{"compound": "Hf_Ta in Ta(110) (site depth 2.2 Å)", "method": "RPBE on rescaled rev-vdW-DF2 geometries", "remark": "the same calculation in rev-vdW-DF2 missed its lab check on pure metals", "substitutional formation energy E_form (Hf supplied by solid hafnium, Ta removed to solid tantalum) [eV]": 0.41, "segregation energy relative to the equivalent site 4.6 Å below the surface (negative if this site is favored) [eV]": 0.00}
{"compound": "gaseous TaOCl3⁻", "system": "doublet, anion of: trichlorooxotantalum", "method": "ωB97X-D3(BJ)", "charge on the Ta atom from Hirshfeld population analysis (HPA) [e]": 0.44, "charge on the O atom from Hirshfeld population analysis (HPA) [e]": -0.46, "min. signed Hirshfeld charge on one Cl atom [e]": -0.34, "highest Hirshfeld charge on any Cl atom [e]": -0.29, "integrated spin density on the Ta atom (Hirshfeld partitioning)": 0.81, "integrated spin density on the O atom (Hirshfeld partitioning)": -0.01}
{"compound": "CHC adsorbate layer on the Si termination of C49-TiSi₂(021) (axis convention a < c < b)", "system": "cell cross-section 1.36 nm^2", "method": "rev-vdW-DF2", "remark": "the surface itself rearranges", "work function Φ at 8.8 nm⁻² [eV]": 3.80, "average QTAIM (Bader) charge per adsorbate at 8.8 nm⁻² [e]": -2.23, "work function Φ at 11.1 nm⁻² [eV]": 3.63, "average QTAIM (Bader) charge per adsorbate at 11.1 nm⁻² [e]": -2.00, "work function Φ at 14.7 nm⁻² [eV]": 3.09, "average QTAIM (Bader) charge per adsorbate at 14.7 nm⁻² [e]": -1.61}
{"compound": "β-gallium(III) oxide", "space_group": "C2/m, monoclinic", "system": "oxygen divacancy (v_O–v_O), charge state +2, at the O site coordinated by 3 Ga at 1.84–1.94 Å", "method": "r2SCAN", "remark": "such values missed their lab check", "O 1s BE(defective) − BE(pristine), initial state only, single atom, higher-valued of 2 kinds of site at 3.7 Å from the defect centre [eV]": 0.94, "defect-induced change in the 1s binding energy of one oxygen atom 4.2 Å from the center of the defect (initial-state model, relative to the perfect crystal) [eV]": 0.74, "defect-induced change in the 1s binding energy of one oxygen atom 4.3 Å from the center of the defect (initial-state model, relative to the perfect crystal) [eV]": 0.69}
{"compound": "a-SiO₂ (4.1 OH/nm²)", "system": "HfCl4 adsorbed on a full inhibitor layer of butyl(dimethylamino)dimethylsilane (bound by SiMe2(nBu)(NMe2) + H* → SiC6H15* + C2H7N; 2.1 per nm²), less one molecule per cell,, simulation cell cross-section 1.45 nm²", "method": "transition-state theory on HSE06-D3(BJ)//r2SCAN+rVV10", "remark": "not checked against measurements; one patch of a glass that a learned potential made; the slab has a lower form; with estimated vibrations", "Arrhenius activation energy of molecular desorption at 250 °C [eV]": 1.07, "decadic logarithm of the molecular desorption rate constant in s⁻¹ at 150 °C": 5.1, "decadic logarithm of the molecular desorption rate constant in s⁻¹ at 250 °C": 7.5, "decadic logarithm of the molecular desorption rate constant in s⁻¹ at 350 °C": 9.1}
{"compound": "amorphous phase of In-Ga-Zn-O with 1:3:6 cation stoichiometry", "system": "Zn atom (with a share of the trapped electrons; neighbours O at 1.97, 2.00 and 2.01 Å; nearest metal Zn at 2.60 Å; 3.12 Å from the defect) at an O vacancy holding one H (charge -1; as H on metal; the missing O was bonded to 1 Ga and 3 Zn; nearest metals Ga at 1.7 Å, Zn at 2.0 Å, Zn at 2.7 Å, Zn at 3.1 Å and Zn at 3.2 Å)", "method": "LAK ΔSCF on r2SCAN geometries", "remark": "not checked against measurements; a learned potential made the glass; it may ionize in a larger cell; metals trap two of the electrons, and in HSE06 such forms are almost never as stable as charge +1; without the cell's charged background, about 0.2 eV higher per unit of positive charge", "zinc 2p core-level binding energy minus its mean value in the film without defects [eV]": -0.84}
{"compound": "H interstitial in amorphous InGaZnO₄ (cooling rate 3 K/ps)", "system": "sample #1 (168 atoms), Fermi level at the CBM, relative to ½H₂", "method": "HSE06 (relaxed in HSE06)", "remark": "a learned potential made the glass; the activation energy is too high, to judge by measurements; corrected for the glass's own relaxation", "E_form,min + E_mig (long-range), charge +1 [eV]": 0.45}
{"compound": "pseudomorphic Re/Mo(110)", "system": "1 ML", "method": "r2SCAN+rVV10", "work function [eV]": 5.07, "d_min between first-ML atoms and substrate Mo [Å]": 2.61, "atoms-in-molecules (AIM) charge per atom of the first layer [e]": -0.28, "magnitude of the Hirshfeld spin moment per top-layer atom [μ_B]": 0.00, "top-layer d-band centroid relative to the Fermi energy [eV]": -0.94}
{"compound": "gas-phase dissociation AuMe(PF3) → Au(PF3) + CH3", "method": "PBE0-D3(BJ)//ωB97X-D3(BJ)", "remark": "not checked against measurements", "D_0 [eV]": 3.27}
{"compound": "wurtzite-structure AlN containing 8.33 at.% zinc and 8.33 at.% hafnium relative to total cations", "system": "(0001) thin film under +2% biaxial strain, one quasirandom Al₄₀Zn₄Hf₄N₄₈ supercell", "method": "r2SCAN+rVV10", "volume per cation [Å3]": 22.20, "c/a ratio": 1.529, "internal parameter u averaged over the cell": 0.3923, "mean biaxial stress (tension positive) [GPa]": 7.8}
{"compound": "TaSi2", "space_group": "P6222", "system": "dissolved Zn, rich limits set by the pure elements or spontaneous vacancies, ignoring other compounds", "method": "RPBE on r2SCAN geometries", "remark": "the same calculation in r2SCAN missed its lab check", "equilibrium E_a for Si-vacancy-assisted diffusion from the ground-state site, Ta-rich [eV]": 1.94, "equilibrium activation energy Q for diffusion via Si vacancies in the Si-rich limit, measured from its lowest-energy site [eV]": 2.61}
{"compound": "gas-phase dissociative ionization e⁻ + AlMe2(CF3) → AlMe2 + CF3⁺ + 2 e⁻", "method": "r2SCAN-D4//ωB97X-D3(BJ)", "remark": "not checked against measurements", "thermodynamic threshold energy at 0 K [eV]": 12.38}